With GLLB-SC, we obtain for CdAuKS2 (P2/c, No. 13) (+1% uniaxial strain parallel to [100]) a hole mass (harmonic mean over directions) of 1.121 m_e.